First-principles data

1. CrSbO4 in Cmmm, #65: r²SCAN+U net magnetic moment 0.00 μB per atom
2. copper beryllium gallium sulfide (CuBe2GaS4) in I-42m, #121: hybrid DFT (HSE06) net magnetic moment 0.00 μB per atom
3. Al16BAs15S48 in Cm, #8: optB86b-vdW net magnetic moment 0.00 μB per atom
4. Lu12Y11NbO26(O2)11 in P1, #1: DFT (r2SCAN) net magnetic moment 0.00 μB per atom
5. Zr5N2 in C2/c: DFT-PBEsol net magnetic moment 0.00 μB per atom
6. wolframite-type ScTaO4: r²SCAN+rVV10 net magnetic moment 0.00 μB per atom
7. iron rhodium germanide (FeRh4Ge2) in I4/mmm, #139: DFT (r2SCAN) (remark: the magnetic order is undecided) net magnetic moment 0.59 μB per atom
8. lithium vanadium molybdenum oxide (LiVMoO6) in Cm, #8: r²SCAN+rVV10 net magnetic moment 0.00 μB per atom
9. AlB2-type TiB2: DFT-PBEsol net magnetic moment 0.00 μB per atom
10. niobium oxide (NbO2) in P2_1/c, #14: DFT (r2SCAN) net magnetic moment 0.00 μB per atom
11. Rh18Zn10GeB8 in P4/mbm, #127: DFT (r2SCAN) net magnetic moment 0.00 μB per atom
12. thallium zirconium sulfide (Tl4ZrS4) in P-1, #2: r²SCAN+rVV10 net magnetic moment 0.00 μB per atom
13. Dy2Zr2O7 pyrochlore: DFT (r2SCAN) (remark: 4f moments left out) net magnetic moment 0.00 μB per atom
14. PbTi(BO3)2 in R-3, #148: hybrid DFT (HSE06) net magnetic moment 0.00 μB per atom
15. yttrium aluminum ruthenium oxide (Y16Al15RuO48) in P-1, #2: r²SCAN0 (remark: the magnetic order is undecided) net magnetic moment 0.01 μB per atom
16. potassium vanadium selenide (K3VSe4) in I-42m, #121: r²SCAN+rVV10 net magnetic moment 0.00 μB per atom